First-principles data

[ωB97M-V//ωB97X-D3(BJ)] gaseous Cu(acac)(NCMe), name: (acetonitrile)(acetylacetonato)copper: weight of N-centered 2p orbitals in the rearranged anion's excess-electron orbital = 50 %, weight of C-centered 2p orbitals in the rearranged anion's excess-electron orbital = 17 %, weight of Cu-centered 4s orbitals in the rearranged anion's excess-electron orbital = 15 %, weight of C-centered 2s orbitals in the rearranged anion's excess-electron orbital = 6 %, portion of the attached electron's MO in the rearranged anion not spanned by the occupied free-atom shells = 4 %, ⟨r²⟩^(1/2) of the extra electron's orbital in the rearranged anion = 1.8 angstrom